First-principles data

the reaction Me-amd* + HI* → HMe-amd* + I* on Ru(0001), HMe-amd: N,N'-dimethylacetamidine, Me-amd: N,N'-dimethylacetamidinate / r2SCAN+rVV10//rev-vdW-DF2 (remark: not checked against measurements) / reaction energy for separately adsorbed reactants and products: -2.24 eV
supported Ta_2 cluster on the θ-TaN(0001) surface with a complete NH layer in the next N positions, minimum-energy geometry found, adsorbate–surface reaction allowed / PBEsol (remark: the same calculation in r2SCAN+rVV10 missed its lab check; it reacts with the surface, and a lower structure may well be missing; an idealized termination) / energy gain per atom on clustering of isolated adatoms (positive if clustering is favorable): 0.36 eV / E_form per atom (vs. bulk metal): -0.38 eV / average binding energy per atom of the supported cluster, free-atom reference (positive = bound): 9.32 eV
elementary step CCCC* → CCC* + C* on Al-terminated θ-phase CuAl2(001) / harmonic transition-state theory on optB88-vdW//rev-vdW-DF2 (remark: the same calculation in rev-vdW-DF2 missed its lab check on barriers; the surface itself rearranges; a much lower path may exist) / log10 of the backward rate constant in site⁻¹ s⁻¹ at 300 °C and unit coverages: 1.7
antipolar orthorhombic (Pbca) HfO2 with Al on 6.25% of the cation sites and compensating vacancies on 1.56% of the O sites, with the dopants filling adjacent cation planes in turn, normal to the polar phase's c axis, relaxed lattice, Hf30Al2O63 simulation cell / HSE06 on r2SCAN+rVV10 geometries (remark: not checked against measurements) / calculated bandgap energy (counting any defect levels): 5.9 eV
gaseous NHMe⁻, singlet, anion of: methylaminyl radical / ωB97X-D3(BJ) / Hirshfeld charge of the CH3 group: -0.31 e / Hirshfeld charge of the NH group: -0.69 e
hydroxylated monoclinic ZrO2(-111), with 4.5 bridging OH per nm², after adsorbing 4.5 HF per nm², 1.33 nm² cell / r2SCAN+rVV10 (remark: a rebuilt layer, which a real surface needn't reach) / Bader charge state (average net charge) of newly added F attached to 1 Zr: -0.76 e / ⟨d(F–Zr)⟩ for added F bonded to 1 Zr: 2.002 Å
gas-phase dissociation AlH2(SMe)⁻ → AlH2⁻ + SMe / ωB97M-V//ωB97X-D3(BJ) (remark: not checked against measurements) / dissociation energy at 0 K: 3.11 eV
NH2/NH-terminated amorphous Si3N4 (4.3 NH2/nm², 4.3 NH/nm²), reaction N-H* + Ru(EtCp)2 → N-Ru(EtCp)* + EtCpH (Ru(EtCp)2 = bis(ethylcyclopentadienyl)ruthenium) at a full inhibitor layer of pivalic acid (bound by tBuCOOH + NH2* → C5H9O2* + NH3; 3.4 per nm²), less one molecule per cell,, 1.16 nm² surface unit cell / ωB97M-V//r2SCAN+rVV10 (remark: not checked against measurements; its edge-sharing tetrahedra may be unusually reactive; one patch of a glass that a learned potential made; the slab has a lower form) / reaction energy from the separated reactants to the adsorbed products: 2.73 eV / reaction energy from the separated reactants to the separated products: 2.32 eV
hydroxylated cubic bixbyite In2O3(111) (initial bridging OH density 3.4 nm⁻²) at an adsorbed HCl coverage of 2.3 nm⁻², reaction HCl(g) → HCl(surface, split or whole), surface unit cell of 1.78 nm² / rev-vdW-DF2//r2SCAN+rVV10 (remark: not checked against measurements; a rebuilt layer, which a real surface needn't reach) / average reaction energy from zero to this coverage: -1.64 eV / mean reaction energy between 1.1 nm⁻² and this coverage: -1.40 eV
gas-phase reaction SiI3OH → SiI2OH + I / a collision-limit estimate on r2SCAN-D4//PBE0-D3(BJ) with Lindemann falloff (remark: not checked against measurements) / log10(k_max / s⁻¹) at 300 °C in 100 Pa N2, with k_max an upper bound on the rate constant: -8.2
4H-SiC (space group P63mc), Mg on Si's site next to a vacancy of C, 4H polytype, charge +1, spin 1/2, on the hexagonal site of Si and the quasi-cubic site of C, about C1 symmetry, nucleus: Si with 4 C at 1.86 to 1.89 Å, 1.86 Å from the atom with the most spin / HSE06 / spin-up minus spin-down electron count in the atom's Voronoi cell: 0.001 electrons / spin-up minus spin-down s occupation in the atom's PAW sphere: -0.003 electrons / p contribution to the site's PAW-sphere spin magnetisation: -0.008 electrons / d-projected spin magnetization within the atom's PAW sphere: 0.008 electrons
cation-codoped polar orthorhombic HfO2 containing Sc (6.25% of cation sites) and W (3.12% of cation sites), cell and ions relaxed to zero stress, single Hf29Sc2WO64 SQS cell, single-domain state, 1 along the long axis, 3 along P measured from the fluorite phase / HSE06 (remark: not checked against measurements) / second-order elastic constant C11: 347 GPa / second-order elastic constant C22: 409 GPa / second-order elastic constant C33: 404 GPa / second-order elastic constant C23: 127 GPa / second-order elastic constant C13: 94 GPa / second-order elastic constant C12: 130 GPa
otherwise H-covered Si(110), band of the Si-Cl stretch of Cl bonded to Si (mixed with the motion of the slab's own bonds; one mode per cell) at the reacting site after the step SiHCl3(g) → SiHCl2* + Cl* (at two bonded surface atoms (bare Si and bare Si)), 1.3 nm² cell / rev-vdW-DF2 (remark: the product may have lower forms) / mean bond distance of the stretching bonds: 2.105 Å
5-layer stack of MoS2 in AbA BcB CaC AbA BaB stacking, stacking sequence read from the bottom up, capital letters denote anions / optB86b-vdW (remark: not checked against measurements) / in-plane lattice parameter a constrained to the monolayer value: 3.161 Å / layer-layer binding energy per vdW interface: 25.26 meV/Å² / potential step (top vacuum minus bottom vacuum): -178.9 mV / P_2D (out of plane, positive upward): -1.584 pC/m
amorphous HfO2 with 6.7 OH per 100 Å² of surface, reaction O-H* + Hf(MeCp)2Me(OMe) → O-Hf(MeCp)2Me* + MeOH (Hf(MeCp)2Me(OMe) = methoxo(methyl)bis(methylcyclopentadienyl)hafnium) at a full inhibitor layer of acetic acid (bound by AcOH + OH* → C2H3O2* + H2O; 6.7 per nm²), less one molecule per cell,, 1.19 nm² surface unit cell / r2SCAN+rVV10 (remark: not checked against measurements; a surface atom is drawn up, over an unknown barrier; an unconfirmed saddle; one patch of a glass that a learned potential made) / saddle-point energy relative to the isolated reactants: 0.63 eV / energy barrier with respect to the adsorbed state: 1.37 eV / ΔE_TS, inhibited minus uninhibited surface, each at its best site: 1.34 eV
the reaction Co(cyclo[C(CHCH3)CHCHCHCH])(EtCp)* → Co(EtCp)* + cyclo[C(CHCH3)CHCHCHCH]* on Al/Co-terminated CoAl(110) / RPBE//rev-vdW-DF2 (remark: this method puts whole depositions too far uphill) / reaction energy for separately adsorbed reactants and products: -1.84 eV
amorphous mixed oxide of indium, gallium and zinc in the atomic proportions 2:1:2, O atom (bonded to 1 In, 1 Ga and 2 Zn at 1.82 to 2.33 Å), melt-quench model no. 4, without defects / LAK on r2SCAN geometries (remark: such values missed their lab check; a learned potential made the glass) / ¹⁷O quadrupolar coupling constant C_Q: 3.28 MHz
aqueous cleavage of the Si-Si bond of SiH2(OH)-SiH2BH3⁻ (a cluster model of boron-doped silicon) by OH⁻, 3 additional explicit water molecules, 1 M etchant, associative mechanism / ωB97M-V/C-PCM//B3LYP-D4 (remark: this method missed its lab check; the change with temperature is unreliable; continuum solvation is poor at so high a charge; B3LYP-D4 and ωB97M-V disagree, so the saddle may be misplaced) / log10 k (Eyring, per bond, k in s⁻¹, 80 °C, 1 M etchant): -2.2
amorphous mixed oxide of indium, gallium and zinc in the atomic proportions 2:2:1, O atom (bonded to 2 In and 1 Ga; 3.90 Å from the defect) at interstitial H (charge -1; as H on metal; nearest metals Ga at 1.6 Å, In at 1.9 Å, Ga at 2.7 Å, Zn at 3.1 Å and Ga at 3.2 Å) / r2SCAN (remark: not checked against measurements; a learned potential made the glass; usually not the lowest form at this charge; without the cell's charged background, about 0.2 eV higher per unit of positive charge; with the core hole its sign may differ) / initial-state O 1s core-level binding energy shift relative to the O average in the defect-free film: -0.32 eV / initial-state chemical shift of the O 1s XPS binding energy from the same atom's defect-free value: -0.17 eV
Ir (space group Fm-3m, no. 225), constant hydrostatic P = 8 GPa, tension ∥ [111], other σ_ij relaxed, σ and ε referenced to the state under P alone / r2SCAN / stiffness of the softest long-wavelength acoustic mode at a tensile strain of 5%: 150.5 GPa / stiffness of the softest long-wavelength acoustic mode at a tensile strain of 7.5%: 120.1 GPa
freestanding (100)-oriented antipolar Pbca Hf0.5Zr0.5O2 thin film with a thickness of 6 cation layers, indices based on a 10.0 × 5.2 × 5.1 Å unit cell, alternating Hf/Zr layers, 2 NH substituted for O per 27 Å² on each side / LDA on r2SCAN+rVV10 geometries (remark: not checked against measurements) / surface energy σ (mean of both faces, relative to the crystal and free NH3 and H2O at 0 K): 3.0 J m-2 / total energy referenced to the monoclinic (P21/c) bulk crystal and isolated NH3 and H2O at T = 0 K: 845.6 meV per cation / E(parent bulk) − E(monoclinic P21/c bulk): 26.8 meV per cation / reaction energy relative to the bare film per O replaced by NH, with NH3 consumed and H2O released (negative if favorable): 0.758 eV
gas-phase reaction Al(iPr-amd)(CH3)2 → Al(iPr-amd) + C2H6, iPr-amd: N,N'-diisopropylacetamidinate / CCSD(T)//PBE0-D3(BJ) (remark: not checked against measurements) / enthalpy change for the reaction at 298 K: 185.8 kJ mol⁻¹
adsorbate cyclo[C(CH3)CH2CH2CH2CH] on an Al3Sc(111) slab with Al and Sc both in the terminating layer / rev-vdW-DF2 (remark: this method missed its lab check on binding energies) / harmonic Gibbs free energy of adsorption at 10 Pa and 200 °C: 0.59 eV / harmonic Gibbs free energy of adsorption at 10 Pa and 300 °C: 0.84 eV / harmonic Gibbs free energy of adsorption at 10 Pa and 400 °C: 1.09 eV
amorphous mixed oxide of indium, gallium and zinc in the atomic proportions 1:2:1, O atom (bonded to 4 In; 3.19 Å from the defect) at an O vacancy holding one H (charge +1; as H on metal; the missing O was bonded to 1 In, 2 Ga and 1 Zn; nearest metals Ga at 1.8 Å, In at 2.0 Å, Ga at 2.5 Å, Zn at 2.6 Å and Ga at 3.7 Å) / r2SCAN (remark: not checked against measurements; a learned potential made the glass; without the cell's charged background, about 0.2 eV higher per unit of positive charge; with the core hole its sign may differ) / initial-state O 1s core-level binding energy shift relative to the O average in the defect-free film: 0.14 eV / initial-state chemical shift of the O 1s XPS binding energy from the same atom's defect-free value: 0.16 eV
Sn:HfO2, tetragonal P42/nmc, 6.25% cation-site substitution with 1.56% O-site vacancies that are not charge-compensated, relaxed lattice parameters and positions (zero stress), one Hf30Sn2O63 SQS, no configurational averaging / LDA (remark: not checked against measurements; the tetragonal cell is distorted, and is tetragonal only on average) / shortest lattice parameter of the pseudocubic cell: 5.019 Å / intermediate edge length of the pseudocubic cell: 5.025 Å / longest edge of the pseudocubic cell: 5.120 Å
Pt(111) without adsorbates, one impact of a neutral 6.8 eV Xe atom, 45° off normal, 0 K slab, initial line of flight 1.40 and 1.12 Å from two Pt atoms of the top layer, depth z positive into the slab from the outermost host atom / r2SCAN molecular dynamics (remark: one trajectory, not a mean) / change in potential energy ΔU at t = 400.8 fs: 0.84 eV
CoSi2 (space group Fm-3m), C on Si's site / r2SCAN + defect scattering theory (remark: not checked against measurements) / specific residual resistivity (dilute limit): 21.9 μΩ cm per at.%
dissociation of adsorbed cyclo[C(CH2CH3)(SiH)CHCHCHCH] into adsorbed EtCp and SiH on the Ni-terminated δ-Ni2Si(100) surface (lattice parameters b < a < c) / harmonic transition-state theory on RPBE//rev-vdW-DF2 / log10 k_fwd (s⁻¹) at 200 °C: 7.1 / log10 k_fwd (s⁻¹) at 300 °C: 8.3 / log10 k_fwd (s⁻¹) at 400 °C: 9.1 / log10 of the backward rate constant in site⁻¹ s⁻¹ at 300 °C and unit coverages: 6.0
clean (111) facet of Cu, reaction Mo(NtBu)2(NMe2)2 → C12H29MoN4* + H* (by C-H scission; Mo(NtBu)2(NMe2)2 = bis(tert-butylimido)bis(dimethylamido)molybdenum), 1.48 nm² surface unit cell / rev-vdW-DF2//r2SCAN+rVV10 (remark: r2SCAN+rVV10 missed its lab check on barriers) / energy barrier with respect to the adsorbed state: 1.06 eV / saddle-point energy relative to the isolated reactants: -0.17 eV
MoCl⁺ + Br + 2e⁻ channel in electron ionization of gaseous MoClBr / PBE0-D3(BJ)//ωB97X-D3(BJ) (remark: not checked against measurements) / thermodynamic threshold energy at 0 K: 11.46 eV
gaseous CrI2 / PBE0-D3(BJ) / d_Cr-I (central atom-ligand bond): 2.521 Å / q_IAO of the central Cr: 0.94 e / Bader charge of the central Cr atom: 1.07 e
amorphous Al2O3 with 7.2 OH per 100 Å² of surface, reaction W(CO)6 → W(CO)5* + CO, 1.11 nm² supercell, gas pressure 10 Pa / transition-state theory on rev-vdW-DF2//r2SCAN+rVV10 (remark: this method missed its lab check on sticking probabilities; one patch of a glass that a learned potential made; other bonds change too; the slab has a lower form) / log10(k_rev/s⁻¹) at 250 °C: 6.7 / log10 of the probability of reaction per gas-surface collision at 250 °C: -12.0